According to PBEsol, Cs₂HgSe (Fm3̄m) has a volume per atom of 37.8 Å3/atom.
According to SevenNet-l3i5 (machine-learned potential), TiZr₃O₈ (I4/mmm) has a volume per atom of 10.9 Å3/atom.